DFT results

## α-quartz silica, Ir replacing Si (Ir(Si)), charge 0, spin 3/2, about C1 symmetry, nucleus: Ir with 4 O at 1.84 to 1.86 Å, part of the defect and with the most spin
DD-PBE0 on HSE06 geometries results
remark: transition-metal guests' couplings missed their lab check; the orbital term is left out, and may be large; the isotropic part lacks core polarization
axial ¹⁹³Ir hyperfine coupling b (A∥ = a + 2b): -2.72 MHz